BEEF-vdW gives a neutral Os interstitial in RuOsTe4 in P2/m (24-atom cell, from the pure elements) (remark: doubtful: it includes the strain energy of another functional's geometry) a ΔE_f of 3.31 eV.

r2SCAN gives a neutral missing Hg atom (site 6 of 6) in Hg₆CdTe₇ in Cm (42-atom cell, from the pure elements) a ΔE_f of 1.59 eV.

MACE-MPA-0 (machine-learned potential) predicts that a neutral missing Sr atom in Sc₂SrO₄ in Fd3̄m (56-atom cell, from the pure elements) has a ΔE_f of 7.42 eV.

r2SCAN predicts that a neutral Li-on-Ca antisite defect in Ca₂LiNSe in P4/mmm (40-atom cell, from the pure elements) (remark: doubtful: it includes the strain energy of another functional's geometry) has a ΔE_f of 1.95 eV.

PET-OMat-S (machine-learned potential) gives a neutral Mg-on-Au antisite (site 1 of 4) in Mg2MnAu9 in P4/mmm (24-atom cell, from the pure elements) a ΔE_f of -0.77 eV.

r²SCAN+SOC predicts that a neutral Zn-on-Ge antisite defect in ZnCaGe in P6₃/mmc (24-atom cell, from the pure elements) has a ΔE_f of 1.42 eV.

r²SCAN+SOC gives a neutral Rh-on-Pt antisite in Rh3Pt in P63/mmc (24-atom cell, Pt-rich) (remark: doubtful: it includes the strain energy of another functional's geometry) a ΔE_f of -0.01 eV.

AM05 gives a neutral missing Pd atom in Al₃Pd in Pnma (32-atom cell, Pd-rich) (remark: doubtful: it includes the strain energy of another functional's geometry) a ΔE_f of 2.72 eV.

r2SCAN gives a neutral Cu-on-Zr antisite in Zr4CuGa in I422 (24-atom cell, from the pure elements) a ΔE_f of 1.42 eV.

BEEF-vdW predicts that a neutral missing Zn atom (site 2 of 3) in Zn₅Pt₆Zr in C2/m (36-atom cell, from the pure elements) (remark: doubtful: it includes the strain energy of another functional's geometry) has a ΔE_f of 0.95 eV.

LDA predicts that a neutral P vacancy in La8SbP3Te4 in R-3m (32-atom cell, from the pure elements) (remark: doubtful: it includes the strain energy of another functional's geometry) has a ΔE_f of 4.18 eV.

r²SCAN+D3(BJ) gives a neutral Al-on-Si antisite in Ca4Al3Si in Pmm2 (32-atom cell, from the pure elements) a ΔE_f of 0.96 eV.

GAM predicts that a neutral Sn interstitial in Sn3Ge8Si in Cm (36-atom cell, from the pure elements) (remark: doubtful: it includes the strain energy of another functional's geometry) has a ΔE_f of 3.05 eV.

HSE06 predicts that a neutral B interstitial defect in Al₃In₂PdY₃ in P31m (27-atom cell, from the pure elements) (remark: doubtful: it includes the strain energy of another functional's geometry) has a ΔE_f of 1.65 eV.

mBEEF gives a neutral Se-on-Te antisite defect in Hf₃S₃Se₂Te in P3m1 (36-atom cell, from the pure elements) (remark: doubtful: it includes the strain energy of another functional's geometry) a ΔE_f of -0.87 eV.

PET-OMat-S (machine-learned potential) gives a neutral Cu-on-Au antisite defect (next to 1 Cu, 1 Ni and 6 Sn) in Sn₆CuAu₃Ni₂ in P3̄m1 (36-atom cell, from the pure elements) a ΔE_f of 0.49 eV.